First-principles data

HfAl4C4 (space group No. 186), start: r²SCAN by GW (G0W0@r2SCAN) → calculated bandgap energy 0.74 eV
Mg2BeAsBr3 (space group No. 164) by DFT (r2SCAN) → calculated bandgap energy 1.95 eV